Simulation summary

Calculations on Hhfac adsorbed on Ir(211) (Hhfac: hexafluoroacetylacetone (enol)) with optB88-vdW//rev-vdW-DF2 (remark: the same calculation in rev-vdW-DF2 missed its lab check) yield an adsorption energy (negative values indicate binding) of -2.45 eV and a reaction energy of formation from gaseous H2O, CH4, HF and H2 of 7.09 eV.